Calculated properties

* W-substituted CaTiO₃ perovskite (1 W replacing Ti, 1 Ca vacancy, 8-f.u. cell), lowest arrangement found, stress-free, space group P1, pseudocubic axes a ≤ b ≤ c: LDA (remark: the same calculation in r2SCAN+rVV10 missed its lab check; the perovskite cell's tilts and polarity may come from its cation order; the cell is polar, so this may be a frozen ferroelectric's response) frequency of the soft mode polarized along a 66 cm-1, polar soft-mode frequency ωSM along b 89 cm-1, polar soft-mode frequency ωSM along c 66 cm-1, relative contribution of the soft mode to the lattice dielectric constant along a 0.27, Δε_soft/ε_ion along b 0.20, soft-mode dielectric strength normalised to the sum over all polar phonons (E ∥ c) 0.12
* amorphous In-Zn mixed oxide with a molar In-to-Zn ratio of 2:1, Zn atom (bonded to 4 O; 2.37 Å from the defect) at interstitial H (charge -1; as a hydroxyl; nearest metals Zn at 2.4 Å, Zn at 2.5 Å, In at 2.7 Å, In at 2.8 Å and In at 3.0 Å): r2SCAN (remark: such values missed their lab check; a learned potential made the glass; metals trap two of the electrons, and in HSE06 such forms are almost never as stable as charge +1; includes a lasting rearrangement of the glass) C_Q(⁶⁷Zn) 21.1 MHz, electric field gradient asymmetry parameter 0.49
* amorphous indium gallium zinc oxide with an atomic ratio of In:Ga:Zn = 5:1:6, O atom (bonded to 1 In, 1 Ga and 1 Zn; 2.91 Å from the defect) at an O vacancy holding one H (charge -1; as H on metal; the missing O was bonded to 4 Zn; nearest metals Zn at 1.8 Å, Zn at 1.9 Å, Zn at 2.1 Å, Zn at 2.1 Å and Ga at 3.5 Å): HSE06 on r2SCAN geometries (remark: such values missed their lab check; a learned potential made the glass; it may ionize in a larger cell; metals trap two of the electrons, and in HSE06 such forms are almost never as stable as charge +1) ¹⁷O C_Q 5.78 MHz
* adsorbate-free wurtzite-structure ZnO(10-10), ordered monolayer of the thiol C12H10S (R-SH → RS* + H*, R = biphenyl-4-yl, H* on a surface anion), 3.98 molecules per nm², 2 per cell: BEEF-vdW on rev-vdW-DF2 geometries (remark: this kind of calculation missed its lab check; such changes were mostly too negative) coating-induced vacuum level shift without band bending -0.39 eV
* bilayer of GaSe-type Ga2SeTe (Te-Ga-Ga-Se from the bottom) on SnSe2 sliding from AbC AccA to AbC BaaB stacking, sites lettered from the bottom, anions in capitals, strained to a common lattice: HSE06-D3(BJ) on r2SCAN+rVV10 geometries (remark: not checked against measurements) change in electrostatic potential difference across the slab (vacuum above minus vacuum below) -78.6 mV, switchable P_2D (half the absolute change in vertical dipole per area) 0.348 pC/m
* SiO₂ on a 4H-SiC(1-100) substrate, O atom (bonded to 1 C at 1.56 Å and 2 Si at 1.71 to 1.76 Å; 1.8 Å from the defect's centre; 0.8 Å into the amorphous SiO2 from the interface) at a Si dangling bond (backed by three C) (charge +1; 0.6 Å into the 4H-SiC from the interface) in a stack: r2SCAN ΔSCF on HSE06 geometries (remark: atoms' shifts narrowly missed their lab check; one small model of the interface) O 1s core-level shift relative to the same atom in the defect-free structure 2.43 eV
* H-covered Si(110) surface, apart from the reacting sites, reaction SbH3(g) → SbH2* + H* (dissociative adsorption) at two top atoms that face each other across a trough (bare Si and bare Si), 1.25 nm² cell: r2SCAN+rVV10 zero-point vibrational energy (ZPVE) correction to the reaction energy of the product relative to the separated reactants 0.09 eV
* amorphous In-Ga mixed oxide with a molar In-to-Ga ratio of 2:1, In atom (bonded to 6 O; to 5 O without the defect; 3.80 Å from the defect) at an O vacancy holding one H (charge +1; as H on metal; the missing O was bonded to 2 In and 2 Ga; nearest metals In at 1.9 Å, Ga at 2.0 Å, In at 2.1 Å, Ga at 2.9 Å and Ga at 3.6 Å): r2SCAN (remark: such values missed their lab check, which had only other elements; a learned potential made the glass; includes a lasting rearrangement of the glass) QCC C_Q for In-115 46 MHz, electric field gradient asymmetry parameter 0.32
* the reaction Co(CO)3* → Co(CO)2* + CO* on Si-terminated CoSi2(111) precovered with 2.7 Co per nm², 1.12 nm² cell: optB88-vdW//rev-vdW-DF2 (remark: the same calculation in rev-vdW-DF2 missed its lab check on clean surfaces' barriers) forward barrier Ea,fwd, referenced to the adsorbed reactant 0.10 eV
* uncovered (0001) face of ruthenium, C atom (bonded to 3 H and N) of intact adsorbed HNEtMe, coverage 0.99 per nm²: RPBE ΔSCF on r2SCAN+rVV10 geometries (remark: its lab check passed, but had no case like this) EB(C 1s) (EF = 0, calibrated to one experimental line) 285.57 eV
* gaseous In(NHMe), name: (methylamido)indium: binary-encounter-Bethe (BEB) theory on G0W0 levels//ωB97X-D3(BJ) (remark: this method missed its lab check) peak total electron-impact ionisation cross-section 10.9 Å²
* abstraction reaction TaCl₅ + GeH₃ → TaCl₄ + GeH₃Cl in the gas phase: transition-state theory with Eckart tunneling on ωB97M-V//ωB97X-D3(BJ) (remark: not checked against measurements; overstated, as the saddle lies below the reactants; strong spin-orbit coupling is left out) base-10 logarithm of the limiting high-pressure rate constant k∞ in cm³ molecule⁻¹ s⁻¹ at 100 °C -11.1, base-10 logarithm of the limiting high-pressure rate constant k∞ in cm³ molecule⁻¹ s⁻¹ at 200 °C -11.6, base-10 logarithm of the limiting high-pressure rate constant k∞ in cm³ molecule⁻¹ s⁻¹ at 300 °C -12.0, base-10 logarithm of the limiting high-pressure rate constant k∞ in cm³ molecule⁻¹ s⁻¹ at 400 °C -12.2
* monoclinic Ga₂O₃, Ga vacancy paired with H in an interstitial position, on the Ga site with 4 O neighbours at a mean 1.84 Å, net spin 1 μB at charge +1 and 2 μB at charge 0, in a metastable form at charge +1: DD-r2SCAN (remark: may be a broken-symmetry spin state; one charge is never the lowest (negative U); the spin is unsure; such values missed their lab check) vertical optical emission energy, conduction band to defect, charge +1 before capture 2.36 eV, E_opt (vertical), electron photoionization to the conduction band from charge 0 5.16 eV
* Ti(CH₃)Cl₃* → TiCl₃* + CH₃* step on Si-terminated C54 TiSi₂(111) at a N(CH₃)₂ pre-coverage of 3.7 nm⁻², 1.36 nm² cell: harmonic transition-state theory on optB88-vdW//rev-vdW-DF2 (remark: the same calculation in rev-vdW-DF2 missed its lab check on clean surfaces' barriers; the barrier may be far too high, as the path may not begin at the reactant's lowest pose; any barrier to entering the layer is left out; may be too fast, as any rise to the separated fragments isn't counted) common logarithm of the reaction probability per surface collision from the gas phase at 300 °C, layer blocking not included -4.7
* rutile TiO₂, Ta-on-Ti substitution, charge 0, spin 1/2, about C2v symmetry, nucleus: Ta with 6 O at 1.96 to 1.99 Å, part of the defect, 8.86 Å from the atom with the most spin: PBEsol on HSE06 geometries (remark: transition-metal guests' couplings missed their lab check; the defect's images may have set the spin's place; the PAW potential made test molecules' isotropic parts too large; the isotropic part lacks core polarization) A_iso(¹⁸¹Ta) -0.23 MHz
* fluorine-terminated m-ZrO₂(-111) with a F surface density of 18.0 nm⁻², reaction Zr(SCH3)3* + F* + CH3SH(g) → Zr(SCH3)4* + HF(g) at a top Zr atom (originally bonded to 6 F; already out on the surface, 6.4 Å from its lattice site), in a rebuilt form of the surface, 1.33 nm² cell: ωB97M-V//r2SCAN+rVV10 (remark: not checked against measurements; a state may be metastable; includes a rearrangement of the surface; the surface has many rebuilt forms, and lower ones may exist; the surface is metastable, as it has a lower form) ΔE of ligand uptake 0.80 eV